Simulation summary

* SnSi4C2Ge3 (Cm, monoclinic), neutral Ge antisite on the C site, 30-atom cell, chemical potentials of the pure elements: LDA (remark: doubtful: it includes the strain energy of another functional's geometry) ΔEf -1.2 eV
* NbVMo6 (P4/mmm), Ta substituting for Nb, 1 in 4: HSE12s density of electronic states g(E) within roughly 0.4 eV on either side of the Fermi level 0.421 states/eV per atom
* ordered InP0.5As0.5 (Cm, monoclinic), C at the P position (site 1 of 4), 1 out of 8: MACE-MPA-0 (machine-learned potential) substitution energy E_sub 2.8 eV
* half-Heusler TmPtSb: LDA+U density of electronic states g(E) within roughly 0.2 eV on either side of the Fermi level 2.959 states/eV per atom, average vF 0.736 10⁵ m/s, DOS spin polarization near EF -89.56 %, highest spin moment of any atom 1.608 Bohr magnetons
* Mg3ZnAl3 (P63/m), (10-11) surface, 7.7 Å film: vdW-DF2 density of electronic states g(E) within roughly 0.2 eV on either side of the Fermi level 0.424 states/eV per atom
* MgAg5Ga6 (C2/m, monoclinic): HSE06 (remark: doubtful: it includes the strain energy of another functional's geometry) ΔHf 0.0 eV per atom
* CaNi6As4 (P-6m2, hexagonal), Zn at the Ni position (11-fold site), 1 out of 18: PBEsol density of electronic states g(E) within roughly 0.4 eV on either side of the Fermi level 0.572 states/eV per atom
* PbZnSeTe (P3m1, trigonal), two-dimensional (2D) nanosheet, thickness 1 layer: r2SCAN+D3(BJ) conduction-band effective mass 0.22 m_0
* KAg2SbSe4 (I-42m, tetragonal), neutral Ag monovacancy, simulation box of 32 atoms: PBEsol density of electronic states g(E) within roughly 0.4 eV on either side of the Fermi level 0.254 states/eV per atom
* InCrO2 (R-3m, rhombohedral), Ni at the Cr position, 1 out of 7: N12-SX calculated HOMO-LUMO gap 0.000 eV, net μ_spin per cell 19 Bohr magnetons, highest spin moment of any atom 2.749 Bohr magnetons
* Nb11ReAl4 (Cc, monoclinic), well-separated dopants: HSE06 (remark: doubtful: it includes the strain energy of another functional's geometry) pairwise interaction energy ΔE_int (positive = repulsive) -0.033 eV
* W2C (Pbcn, orthorhombic), vanadium at the W position, 1 out of 16: HSE06 density of electronic states g(E) within roughly 0.4 eV on either side of the Fermi level 0.376 states/eV per atom